First-principles data

compound, symmetry, theory, mean distance from the Se site to its 12 nearest neighbours [Å]
Hf5Se, C2/m, DFT (r2SCAN), 3.055